Calculated properties

compound  symmetry  system  theory  remark  result
Bi2SrO6  P-31m, No. 162  at 12 GPa  r2SCAN  -  static dielectric constant 11.7
SnCl3  C2/m  -  PET-OMAD-S+D3(BJ) (machine-learned potential)  -  lowest optical phonon at the zone centre (negative if imaginary) 30.93 cm⁻¹
InLaO3  P63/mmc, No. 194  at 4 GPa  LAK  -  computed band gap 2.99 eV
scheelite NbYO4  -  biaxially strained by +1.6% in the (001) plane  PBEsol  -  energy relative to the unstrained cell 6.304 meV/atom; mean in-plane stress, positive in tension 5.031 GPa
ordered Mg0.125Cd0.25Zn0.625Se  P3m1, No. 156  -  PBEsol  -  lowest optical phonon at the zone centre (negative if imaginary) 19.23 cm⁻¹
MnAlSn  Pnma  -0.8% biaxial strain in the (001) plane  HSE06  -  volume 15.0 Å³ per atom
SiP  P63/mmc, No. 194  -  mTASK  -  density of states within about 0.2 eV of the Fermi level 0.176 states/eV per atom; mean Fermi velocity 11.75 10⁵ m/s
LuSi2  I41/amd, No. 141  -  LDA  -  density of states within about 0.2 eV of the Fermi level 0.351 states/eV per atom
InGaAlAs3  C2221  -  MACE-MPA-0 (machine-learned potential)  -  volume 25.4 Å³ per atom
Al2CoY  Cmcm, No. 63  -  PBEsol+DMFT  -  largest lasting moment of a d shell in the paramagnet 0.143 μB; largest instantaneous moment of a d shell 1.369 μB; mass enhancement of the quasiparticles 1.160
ZrNi2B2  I4/mmm  -  LDA  -  density of states within about 0.4 eV of the Fermi level 0.580 states/eV per atom
SrYIr4  F-43m  -  PET-OMat-S (machine-learned potential)  -  longitudinal speed of sound in a polycrystal 4.187 km/s; transverse speed of sound in a polycrystal 2.032 km/s; elastic Debye temperature 255.9 K
ZnMg6O7  I4/mmm, No. 139  -  LDA  doubtful: it includes the strain energy of another functional's geometry  formation energy -2.96 eV per atom
SnZr5  Cmmm, No. 65  -  HSE06  -  computed band gap 0.00 eV
ordered Si0.5Sn0.5  Pnnm, No. 58  -  r2SCAN  -  density 4.518 g/cm³; mean distance to the nearest neighbour 2.468 Å; lattice constant a 6.983 Å; lattice constant b 7.288 Å; lattice constant c 4.241 Å; mean distance from the Sn site to its first shell of neighbours 2.601 Å
chalcopyrite ZnSnN2  I-42d  +1% biaxial strain in the (001) plane, other dimensions held  M06-SX  -  computed band gap 1.53 eV